At the DFT (r2SCAN) level, the O2 Zr1 (110) surface in C2/m, no. 12 (9.0 Å thin film) shows an E_vac − E_CBM of 2.68 eV. Measurements on O2 Zr1 (phase not stated) find an electron affinity of 2.5 eV.